Calculated properties

PBEsol predicts that Ir-site Pb in Hf<sub>2</sub>ZrIrN [Cmcm, no. 63] (1/6 substitution) has a density of electronic states g(E) within roughly 0.4 eV on either side of the Fermi level of 0.571 states/eV per atom.